CaCo3ZnAl (space group P2/m); optB88-vdW; theoretical band-gap energy: 0.00 eV
HfTi2 (space group P6/mmm); PBEsol+DMFT; theoretical band-gap energy: 0.00 eV
α-GeTe (space group R3m), (10-10) biaxial strain, ε_∥ = -2.4%, ε_⊥ = 0; DFT (PBEsol) (remark: doubtful: the gap is so narrow that the bands may be crossed or inverted); theoretical band-gap energy: 0.03 eV; vs measured: unstrained GeTe (R3m): optical gap 0.5 eV
LiPtH (space group P4/mmm); LDA (VWN); theoretical band-gap energy: 0.00 eV
Na2SnCl6 (space group P-31m); hybrid DFT (HSE06); theoretical band-gap energy: 3.79 eV
K2AgAuTe2 (space group P-6m2); N12; theoretical band-gap energy: 0.00 eV
AgHS (space group Aem2), biaxial ε_∥ = +0.75%, (100) plane; evGW0@PBEsol; theoretical band-gap energy: 3.28 eV
LaNaOSe (space group P4/nmm), cell parameters taken from LaAgOSe; hybrid DFT (HSE06); theoretical band-gap energy: 3.84 eV